{"compound": "cubic Mo (molybdenum)", "space_group": "Im-3m", "system": "pair of substitutional titanium (replacing molybdenum) and interstitial hydrogen atoms, 108-site supercell, pair separation 1.83 Å, 2 common host neighbors, H coordinated by 3 Mo", "method": "DFT (r2SCAN)", "shortest H-Mo distance [Å]": 1.83}